crystal; space group; system; experimental value; method; result
Mn6Pt7Ga2; I4mm; -; -; r2SCAN meta-GGA; "density 13.24 g/cm³; energy above competing phases 59 meV/atom; cohesive energy 5.00 eV/atom; states at Fermi level 0.19 per eV per atom"
hexagonal triuranium octaoxide; -; -; U3O8 (Amm2): density 8390 kg/m³; r2SCAN meta-GGA; "density 8.44 g/cm³; cohesive energy 6.99 eV/atom; states at Fermi level 0.52 per eV per atom"
AgAu3; Pmmn; -; -; r2SCAN meta-GGA; formation energy -0.05 eV/atom
KNiCrF6; F-43m; -; -; r2SCAN meta-GGA; net magnetic moment 0.56 μB/atom
NiAsSe; P2_13; -; -; isotropic Eliashberg theory in PBEsol; superconducting temperature by isotropic Eliashberg theory 0.0 K
Co2O(PO4); C2/c; -; -; r2SCAN+U; "shear modulus 79 GPa; Young's modulus 202 GPa"
Sc3Pt5; P4/mmm; -; -; DFT (PBE); net magnetic moment 0.00 μB/atom
CoNi2B; Cmcm; -; -; the learned potential PET-OMATPES, at its own relaxed structure and not DFT's; "volume in a learned potential, at its own relaxed structure 9.25 Å³ per atom; formation energy in a learned potential, at its own relaxed structures -0.143 eV per atom; energy above rivals in a learned potential, at its own relaxed structures 76 meV per atom"
TlYZrS6; Imm2; -; -; r2SCAN+rVV10; "density 4.62 g/cm³; cohesive energy 4.85 eV/atom"
PrPt; Cmcm; -; formation enthalpy -206.9 kJ/mol (298 K, high temperature calorimetry); r2SCAN meta-GGA; formation energy -1.22 eV/atom
Na2CdS2; Pnma; -; -; r2SCAN+rVV10; "density 3.16 g/cm³; energy above competing phases 47 meV/atom; cohesive energy 3.01 eV/atom"
ordered Hf0.5Zr0.5Ni; Pmma; -; -; r2SCAN meta-GGA; "shear modulus 39 GPa; Young's modulus 107 GPa"
Pd2OCl2 (palladium(II) oxychloride); I4_1/amd; -; -; DFT (PBE); formation energy -0.47 eV/atom
LaLu2Bi3; P6_3/mcm; -; -; r2SCAN meta-GGA; "density 9.37 g/cm³; energy above competing phases 88 meV/atom; cohesive energy 4.20 eV/atom; states at Fermi level 0.13 per eV per atom"
Li13Cu2N5; P6/mmm; -; -; derived from the RPA on formation and cohesion (on PBEsol's orbitals); formation energy per N atom by the RPA -1.57 eV
ZnHfO3; R3c; -; -; r2SCANh; volume 11.5 Å³/atom
MoIBr2; Cmcm; -; -; HSE06 hybrid DFT; formation energy -0.71 eV/atom
Na5Co2S4Br; I4mm; bands: r2scan; -; r2SCAN meta-GGA; "width W of the frontier d bands 2.36 eV; strongest hopping in the frontier d bands 0.623 eV; spread of the frontier d orbitals' levels 0.97 eV"
CoZrF7; Cmcm; -; -; r2SCAN meta-GGA; formation energy -3.15 eV/atom
Sr2NbO3N; Cmcm; -; -; r2SCAN+rVV10; "density 5.34 g/cm³; energy above competing phases -19 meV/atom; cohesive energy 6.19 eV/atom"
EuSiSe3; P-1; -; -; r2SCAN+rVV10; volume 27.2 Å³/atom
CsGeBi; P6_3mc; -; -; HSE06 hybrid DFT; calculated band gap 0.20 eV
LuIr2Be3; P6/mmm; -; -; r2SCAN meta-GGA; net magnetic moment 0.09 μB/atom
Li3MgCd2P3; P3m1; -; -; r2SCAN meta-GGA; calculated band gap 1.57 eV